{"formula": "orthorhombic Al2Cd3Pt3", "sg": "Pmm2, orthorhombic", "xc": "MACE-MPA-0 (machine-learned potential)", "remark": "without LO-TO splitting", "top optical phonon [cm⁻¹]": 363}
{"formula": "orthorhombic TiZrBa2O6", "sg": "Amm2, orthorhombic", "xc": "RPBE", "volume [Å³ per atom]": 14.5}
{"formula": "monoclinic ZrHfS2Se2", "sg": "Pm, monoclinic", "case": "uniaxial [010] strain of +2.4%", "xc": "PBE+D3(BJ)", "lowest optical phonon at the zone centre (negative if imaginary) [cm⁻¹]": 64.70}
{"formula": "Sb2Se2Te", "sg": "R-3m", "case": "+1% biaxial strain in the (0001) plane", "xc": "HSE06@PBE", "calculated band gap [eV]": 0.43}
{"formula": "monoclinic Cd4BeSe2Te3", "sg": "Cm, monoclinic", "case": "uniaxial [001] strain of +2%", "xc": "revTPSS", "volume [Å³ per atom]": 29.9}
{"formula": "ZrPI", "case": "2D sheet", "xc": "DFT-LDA", "hole mass (harmonic mean over directions) [m_e]": 0.310}
{"formula": "orthorhombic Al4GaP5", "sg": "Imm2, orthorhombic", "xc": "PBE+D2", "remark": "doubtful", "mean electron mass [electron masses]": 0.34}
{"formula": "cubic PbNaI3", "sg": "Pm-3m, cubic", "xc": "DFT (PBE)", "volume [Å³ per atom]": 51.3}